| Formula | Symmetry | Case | Method | Remark | Result |
|---|---|---|---|---|---|
| D0a TiCu₃ | - | [100] axis strained uniaxially by -1% | EAM (force field) | - | E(ε) − E(0) 0.752 meV atom⁻¹; σ (uniaxial, tension positive) -1.853 GPa |
| ordered Ga₀.₅Al₀.₅P | #166 | +1% equibiaxial strain in (0001) | PBEsol | - | E(ε) − E(0) 2.087 meV atom⁻¹; average in-plane stress (σxx + σyy)/2 (tensile > 0) 1.732 GPa |
| scheelite-type YVO₄ | - | [001] axis strained uniaxially by -2% | LDA | - | E(ε) − E(0) 2.647 meV atom⁻¹; σ (uniaxial, tension positive) -3.798 GPa |
| ordered MoS₀.₅Se₀.₅Te | #160 | -2.4% equibiaxial strain in (0001) | r2SCAN+rVV10 | doubtful: two programs disagree under rVV10 | E(ε) − E(0) 16.32 meV atom⁻¹ |
| Z-phase TaCrN | #129 | -0.75% equibiaxial strain in (001) | MACE-MPA-0 (machine-learned potential) | - | E(ε) − E(0) 2.286 meV atom⁻¹; average in-plane stress (σxx + σyy)/2 (tensile > 0) -4.468 GPa |
| MnPd₂PtO₆ | #65 | +0.75% equibiaxial strain in (001) | MACE-MPA-0 (machine-learned potential) | - | E(ε) − E(0) 1.023 meV atom⁻¹; average in-plane stress (σxx + σyy)/2 (tensile > 0) 1.870 GPa |
| NbAs₂ | #12 | +1.5% equibiaxial strain in (001) | r2SCAN | - | E(ε) − E(0) 7.200 meV atom⁻¹; average in-plane stress (σxx + σyy)/2 (tensile > 0) 4.083 GPa |
| O3-NaCoO₂ | #166 | -2% equibiaxial strain in (0001) | r2SCAN | - | E(ε) − E(0) 10.11 meV atom⁻¹; average in-plane stress (σxx + σyy)/2 (tensile > 0) -8.791 GPa |
| Si₅CGe₄ | #119 | applied [110]–[001] shear of +1.2% | PET-OMAD-S (machine-learned potential) | - | E(ε) − E(0) 0.490 meV atom⁻¹; τ 0.739 GPa |
| TeSe₃O₈ | #40 | -3% uniaxial deformation along [010], cell otherwise fixed | rVV10 | - | E(ε) − E(0) 1.787 meV atom⁻¹; σ (uniaxial, tension positive) -1.310 GPa |
| Mg₃BN₃ | #123 | [001] axis strained uniaxially by -1% | vdW-DF3-opt1 | - | E(ε) − E(0) 0.985 meV atom⁻¹; σ (uniaxial, tension positive) -2.590 GPa |
| KLiPdCl₆ | #149 | -2.4% equibiaxial strain in (112̄0) | PBEsol | - | E(ε) − E(0) 2.172 meV atom⁻¹; average in-plane stress (σxx + σyy)/2 (tensile > 0) -0.549 GPa |
| AlN | F-43m | -2% uniaxial strain along [110] | MEAM (force field) | - | E(ε) − E(0) 2.765 meV atom⁻¹; σ (uniaxial, tension positive) -4.410 GPa |
| Ba3Lu4O9 | R3 | +0.75% shear strain between [1-100] and [0001] | CHGNet 0.3.0+D3(BJ) (machine-learned potential) | - | E(ε) − E(0) 0.110 meV atom⁻¹; τ 0.289 GPa |
| trigonal BaSi2 | P-3m1 | +3.6% shear strain between [0001] and [1-100] | PET-MAD-S 1.6 (machine-learned potential) | - | E(ε) − E(0) 5.271 meV atom⁻¹; τ 1.747 GPa |
| Ba₂LaTaO₆ | #148 | [11̄00] axis strained uniaxially by +2.4% | r2SCAN | doubtful: a reported test of magnetic order or of stability may not show what is said of it | E(ε) − E(0) 2.437 meV atom⁻¹ |
| stannite-type Cu₂CdSnSe₄ | - | +4.5% uniaxial deformation along [001], cell otherwise fixed | PET-MAD-S 1.6 (machine-learned potential) | - | E(ε) − E(0) 11.13 meV atom⁻¹; σ (uniaxial, tension positive) 3.143 GPa |
| ordered ReSTe₀.₇₅Se₀.₂₅ | #160 | +0.5% equibiaxial strain in (0001) | r2SCAN | - | E(ε) − E(0) 0.586 meV atom⁻¹; average in-plane stress (σxx + σyy)/2 (tensile > 0) 0.885 GPa |
| GaAlNP | #156 | [112̄0] axis strained uniaxially by -1.5% | rSCAN | - | E(ε) − E(0) 1.853 meV atom⁻¹; σ (uniaxial, tension positive) -2.688 GPa |
| Mg5SSeTe3 | R3m | -1.6% uniaxial strain along [0001] | LDA | - | E(ε) − E(0) 1.177 meV atom⁻¹; σ (uniaxial, tension positive) -0.770 GPa |
| ordered Sn₀.₃₇₅Ge₀.₆₂₅ | #115 | +1.5% (110) biaxial strain, out-of-plane dimension fixed | PET-MAD-S 1.6 (machine-learned potential) | - | E(ε) − E(0) 4.307 meV atom⁻¹; average in-plane stress (σxx + σyy)/2 (tensile > 0) 1.633 GPa |
| ordered MoS₀.₅Te₁.₅ | #164 | -2% equibiaxial strain in (0001) | LDA | - | E(ε) − E(0) 11.36 meV atom⁻¹; average in-plane stress (σxx + σyy)/2 (tensile > 0) -4.211 GPa |
| Ga₂NAs | #156 | +0.5% equibiaxial strain in (112̄0) | LDA | - | E(ε) − E(0) 0.255 meV atom⁻¹; average in-plane stress (σxx + σyy)/2 (tensile > 0) 0.842 GPa |
| MgBe₂SeS₂ | #9 | [001] axis strained uniaxially by -1.2% | SG4 | - | E(ε) − E(0) 0.752 meV atom⁻¹; σ (uniaxial, tension positive) -1.117 GPa |
| c-BN | - | [001] axis strained uniaxially by -1% | r2SCAN+D3(BJ) | - | E(ε) − E(0) 1.401 meV atom⁻¹; σ (uniaxial, tension positive) -7.668 GPa |
| Ca₂MgN₂ | #12 | +0.5% equibiaxial strain in (001) | AM05 | - | E(ε) − E(0) 0.359 meV atom⁻¹; average in-plane stress (σxx + σyy)/2 (tensile > 0) 0.746 GPa |
| β-Mg₂V₂O₇ | - | [100] axis strained uniaxially by +1.6% | PBEsol | - | E(ε) − E(0) 1.034 meV atom⁻¹; σ (uniaxial, tension positive) 1.722 GPa |
| InGaZnO4 | R3m | -4.5% uniaxial strain along [11-20] | PBEsol | - | E(ε) − E(0) 12.60 meV atom⁻¹; σ (uniaxial, tension positive) -7.802 GPa |
| SC16 GaAs | - | +3% uniaxial deformation along [001], cell otherwise fixed | GFN1-xTB (tight binding) | - | E(ε) − E(0) 5.875 meV atom⁻¹; σ (uniaxial, tension positive) 2.784 GPa |
| wurtzite MgTe | #186 | applied [112̄0]–[0001] shear of +3% | PET-OMat-S (machine-learned potential) | - | E(ε) − E(0) 1.024 meV atom⁻¹; τ 0.319 GPa |
| Hg₃In₃As₂PSe₃ | #8 | +4.5% equibiaxial strain in (010) | r2SCAN | - | E(ε) − E(0) 33.65 meV atom⁻¹; average in-plane stress (σxx + σyy)/2 (tensile > 0) 4.103 GPa |
| NaIn₂I₃ | #71 | -1.5% equibiaxial strain in (010) | SCAN+rVV10 | - | E(ε) − E(0) 2.509 meV atom⁻¹; average in-plane stress (σxx + σyy)/2 (tensile > 0) -0.790 GPa |